crystal; space group; system; functional; remark; result
Au6BaCa3Cu2; R3m, rhombohedral; -; MACE-MPA-0 (machine-learned potential); -; "single-crystal elastic constant C44 12.91 GPa; ν_H 0.389; longitudinal sound speed in the polycrystalline material 2.736 km s⁻¹; transverse wave speed c_T in a polycrystalline solid 1.165 km s⁻¹; θ_D from elastic constants 140.6 K"
CaI4Sn; C2/m, monoclinic; -; TASK; -; hole eff. mass (directional harmonic avg.) 0.675 m_e
AuNi3; I4/mmm, tetragonal; on the lattice of Ni3Cu; HSE12s; -; calculated E_gap 0.00 eV
strontium carbide; C2/m, monoclinic; -; MS2; -; calculated lowest direct band-gap energy E_dir 3.236 eV
CsClF6; R-3m; -; AM05; doubtful; effective mass of electrons 2.46 m_e
Hf2S8SnTa; P3m1, trigonal; -; rSCAN; doubtful: it includes the strain energy of another functional's geometry; formation enthalpy -1.31 eV per atom
alpha-HgNa; -; at 3 GPa; r²SCAN; -; mean density of states in a window of roughly ±0.4 eV centred on E_F 0.364 states/eV per atom
Nb2CoIrPd8; P-4m2; -; r²SCAN; -; net magnetic moment μ 0.18 μB/atom